formula	case	functional	remark	quadrupole coupling C_Q of ¹⁷O [MHz]
InGaZnO₄ (amorphous, low density, 4.75 g/cm³)	O atom (bonded to 2 Ga and 1 Zn at 1.83 to 2.01 Å), no defects, quench #6	HSE06 on r2SCAN geometries	such values missed their lab check; a learned potential made the glass	6.01